First-principles data

compound & space group & case & theory & result \\
\hline
ScHI2 & #160 & - & LDA+U & hole mass (harmonic mean over directions) 1.151 m_e \\
InNbO4 & #13 & +2% (001) biaxial strain, out-of-plane dimension fixed & HSE & computed band gap 4.66 eV \\